Simulation summary

Calculations on a-Al-Y-Hf-O-N (cation ratio Al:Y:Hf = 42:32:26, N/(N+O) = 0.35) with r2SCAN+rVV10 (remark: a learned potential made the glass) yield a Cahill-Pohl minimum thermal conductivity at 300 K of 1.0 W/(m K), a Cahill-Pohl minimum thermal conductivity at high temperature of 1.2 W/(m K), a longitudinal speed of sound of 5.70 km/s and a transverse speed of sound of 3.04 km/s. Calculations on a-Hf0.53Ta0.25Si0.22Ox with r2SCAN+rVV10 (remark: a learned potential made the glass) yield a Cahill-Pohl minimum thermal conductivity at 300 K of 0.84 W/(m K), a Cahill-Pohl minimum thermal conductivity at high temperature of 0.92 W/(m K), a longitudinal speed of sound of 4.34 km/s and a transverse speed of sound of 2.41 km/s. Calculations on a-Ge–Si–Se (43 at.% Ge, 17 at.% Si and 40 at.% Se) with r2SCAN+rVV10 (remark: a learned potential made the glass; its conductivities tend to be high) yield a Cahill-Pohl minimum thermal conductivity at 300 K of 0.46 W/(m K), a Cahill-Pohl minimum thermal conductivity at high temperature of 0.47 W/(m K), a longitudinal speed of sound of 3.45 km/s and a transverse speed of sound of 1.97 km/s. Calculations on amorphous Si30Te70 oxide with r2SCAN+rVV10 (remark: a learned potential made the glass) yield a Cahill-Pohl minimum thermal conductivity at 300 K of 0.66 W/(m K), a Cahill-Pohl minimum thermal conductivity at high temperature of 0.70 W/(m K), a longitudinal speed of sound of 3.54 km/s and a transverse speed of sound of 2.07 km/s. With r2SCAN+rVV10, we obtain for amorphous B41Si40Ti19 oxide (remark: a learned potential made the glass) a Cahill-Pohl minimum thermal conductivity at 300 K of 0.89 W/(m K), a Cahill-Pohl minimum thermal conductivity at high temperature of 0.98 W/(m K), a longitudinal speed of sound of 4.56 km/s and a transverse speed of sound of 2.70 km/s. Calculations on a-Si0.29Sn0.29In0.26Zn0.16Ox with r2SCAN+rVV10 (remark: a learned potential made the glass) yield a Cahill-Pohl minimum thermal conductivity at 300 K of 0.96 W/(m K), a Cahill-Pohl minimum thermal conductivity at high temperature of 1.1 W/(m K), a longitudinal speed of sound of 5.22 km/s and a transverse speed of sound of 2.69 km/s. Calculations on amorphous germanium-selenium-sulfur (50 at.% Ge, 25 at.% Se and 25 at.% S) with r2SCAN+rVV10 (remark: a learned potential made the glass; its conductivities tend to be high) yield a Cahill-Pohl minimum thermal conductivity at 300 K of 0.42 W/(m K), a Cahill-Pohl minimum thermal conductivity at high temperature of 0.43 W/(m K), a longitudinal speed of sound of 3.12 km/s and a transverse speed of sound of 1.76 km/s. Calculations on a-Zr0.69Y0.31Ox with r2SCAN+rVV10 (remark: a learned potential made the glass) yield a Cahill-Pohl minimum thermal conductivity at 300 K of 1.0 W/(m K), a Cahill-Pohl minimum thermal conductivity at high temperature of 1.2 W/(m K), a longitudinal speed of sound of 5.65 km/s and a transverse speed of sound of 2.92 km/s. Calculations on a-Zr0.46Sc0.22Hf0.18Al0.14Ox with r2SCAN+rVV10 (remark: a learned potential made the glass) yield a Cahill-Pohl minimum thermal conductivity at 300 K of 1.1 W/(m K), a Cahill-Pohl minimum thermal conductivity at high temperature of 1.3 W/(m K), a longitudinal speed of sound of 6.04 km/s and a transverse speed of sound of 3.13 km/s. With r2SCAN+rVV10, we obtain for a-Si–N–O–H (62 at.% Si, 7 at.% N, 7 at.% O and 24 at.% H, ρ = 2.115 g/cm³) (remark: a learned potential made the glass; the alloy has partly unmixed) a Cahill-Pohl minimum thermal conductivity at 300 K of 1.1 W/(m K), a Cahill-Pohl minimum thermal conductivity at high temperature of 1.3 W/(m K), a longitudinal speed of sound of 6.61 km/s and a transverse speed of sound of 3.84 km/s. With r2SCAN+rVV10, we obtain for a-Si–Se (42 at.% Si and 58 at.% Se) (remark: a learned potential made the glass; its conductivities tend to be high) a Cahill-Pohl minimum thermal conductivity at 300 K of 0.32 W/(m K), a Cahill-Pohl minimum thermal conductivity at high temperature of 0.33 W/(m K), a longitudinal speed of sound of 2.68 km/s and a transverse speed of sound of 1.54 km/s. With r2SCAN+rVV10, we obtain for a-As–Sb–Te–Se (5 at.% As, 25 at.% Sb, 45 at.% Te and 25 at.% Se) (remark: a learned potential made the glass; its conductivities tend to be high) a Cahill-Pohl minimum thermal conductivity at 300 K of 0.23 W/(m K), a Cahill-Pohl minimum thermal conductivity at high temperature of 0.23 W/(m K), a longitudinal speed of sound of 2.12 km/s and a transverse speed of sound of 1.10 km/s.